Relaxed structures from a DFT study of the reaction AlI3* → AlI2* + I* on Al-terminated Al3Ti(110) precovered with 3.6 CH3CH(CH3)O per nm²

They can include metastable forms and reference structures, such as a clean host or a free molecule. Learned potentials proposed many of the starting structures, and made any amorphous part.

A slab (Al66C15H35O5Ti18), relaxed in rev-vdW-DF2 with the first 48 atoms held:
139
Lattice="10.842 0 0 -2.7105 12.9145 0 0 0 27.5" pbc="T T F"
Al 1.355 2.152 6
Al 4.066 2.152 6
Al 6.776 2.152 6
Al 9.487 2.152 6
Al -1.355 6.457 6
Al 1.355 6.457 6
Al 4.066 6.457 6
Al 6.776 6.457 6
Al -1.355 10.762 6
Al 1.355 10.762 6
Al 4.066 10.762 6
Al 6.776 10.762 6
Al 0 0 7.355
Ti 2.711 0 7.355
Al 5.421 0 7.355
Ti 8.132 0 7.355
Ti 0 4.305 7.355
Al 2.71 4.305 7.355
Ti 5.421 4.305 7.355
Al 8.132 4.305 7.355
Al 0 8.61 7.355
Ti 2.711 8.61 7.355
Al 5.421 8.61 7.355
Ti 8.131 8.61 7.355
Al 1.355 2.152 8.71
Al 4.066 2.152 8.71
Al 6.776 2.152 8.71
Al 9.487 2.152 8.71
Al -1.355 6.457 8.71
Al 1.355 6.457 8.71
Al 4.066 6.457 8.71
Al 6.776 6.457 8.71
Al -1.355 10.762 8.71
Al 1.355 10.762 8.71
Al 4.066 10.762 8.71
Al 6.776 10.762 8.71
Ti 0 0 10.066
Al 2.711 0 10.066
Ti 5.421 0 10.066
Al 8.132 0 10.066
Al 0 4.305 10.066
Ti 2.71 4.305 10.066
Al 5.421 4.305 10.066
Ti 8.132 4.305 10.066
Ti 0 8.61 10.066
Al 2.711 8.61 10.066
Ti 5.421 8.61 10.066
Al 8.131 8.61 10.066
Al 4.082 2.149 11.388
Al 6.756 2.152 11.409
Al 9.467 2.155 11.386
Al 1.359 6.445 11.414
Al 9.474 6.449 11.413
Al 4.072 6.457 11.407
Al 6.762 6.463 11.407
Al -1.347 10.746 11.436
Al 1.353 10.745 11.415
Al 4.076 10.755 11.419
Al 6.776 10.755 11.426
Al 1.357 2.151 11.465
Ti 2.72 0.023 12.74
Ti 8.145 0.008 12.707
Ti 5.416 4.305 12.7
Ti -0.017 4.303 12.774
Ti 2.708 8.574 12.765
Al 5.422 8.604 12.827
Ti 8.13 8.582 12.756
Al -0.006 8.559 12.863
Al 2.726 12.886 12.92
Al 0.019 0.001 13.038
Al 2.704 4.238 12.999
Al 8.11 4.293 12.978
Al 4.027 2.067 14.043
Al 9.496 2.15 14.006
Al 6.878 2.081 14.059
Al 1.34 6.444 14.075
Al 9.482 6.45 14.069
Al 4.046 6.455 14.107
Al 6.788 6.464 14.114
Al -1.386 10.69 14.122
Al 1.395 10.686 14.078
Al 4.027 10.661 14.1
Al 6.826 10.665 14.105
Al 1.345 2.121 14.365
O 5.451 2.465 15.23
O 0.036 10.719 15.381
O 5.419 10.844 15.396
O 5.41 6.552 15.458
O 1.442 2.275 16.13
H 5.372 8.505 16.172
H 5.366 12.777 16.156
H -0.078 3.686 16.274
H 7.322 4.047 16.364
H 4.825 3.987 16.478
H -0.579 8.346 16.52
C 5.398 3.047 16.579
C 5.395 7.483 16.592
C 5.402 11.743 16.552
H 7.56 11.789 16.724
H 2.109 4.749 16.788
H 3.233 7.395 16.806
H 7.559 7.452 16.777
C 0.177 10.361 16.793
H 3.244 11.633 16.764
C 0.656 3.153 16.922
H 1.219 10.005 16.908
C 6.807 3.354 17.05
H -1.819 9.54 16.988
H 3.647 1.883 17.118
H 7.404 2.43 17.126
C -0.773 9.232 17.145
C 6.681 11.548 17.344
H 0.669 12.404 17.317
H 10.054 1.626 17.437
C 4.14 7.237 17.412
C 6.666 7.292 17.402
C 4.152 11.465 17.368
C 4.666 2.078 17.489
H -1.051 12.009 17.486
H 5.223 1.13 17.553
C 1.547 4.21 17.568
C -0.032 11.617 17.623
H 4.143 10.424 17.727
H 6.767 10.506 17.692
H 4.125 6.206 17.8
H 6.709 6.276 17.823
C -0.126 2.341 17.951
H 6.773 3.817 18.048
H 0.947 4.944 18.131
H 6.698 8.013 18.235
H -0.651 8.95 18.202
H 4.111 12.137 18.239
H 6.694 12.215 18.219
H 2.267 3.741 18.259
H 4.103 7.928 18.269
H 4.584 2.5 18.503
H 0.567 1.769 18.589
H 10.099 2.992 18.591
H 0.122 11.402 18.692
